Calculated properties

CdHg$_2$SbF$_6$ (P-31m) / r2SCAN+rVV10 / magnetic moment per atom: 0.00 Bohr magnetons per atom
Hg$_2$MoO$_4$·H$_2$O (P-1) / r2SCAN+D4 / magnetic moment per atom: 0.00 Bohr magnetons per atom